Calculated properties

According to a mean-field microkinetic model on optB88-vdW//rev-vdW-DF2 (worse than guessing on published processes), thermal ALD of Cu on Cu(111) from Cu(hfac)2, then HI, then H2 (doses: 10 Pa for 2 s then 100 Pa for 10 s then 100 Pa for 10 s, with 5 s purges, hfac: hexafluoroacetylacetonate) (remark: this model missed its lab check; the precursor already loosens a ligand as it lands; the model has no sink for the precursor's carbon, so any that stays limits growth; self-limited growth) has a net areal density of Cu atoms added per cycle at 100 °C of 0.63 atoms/nm² and a net areal density of Cu atoms added per cycle at 400 °C of 1.3 atoms/nm².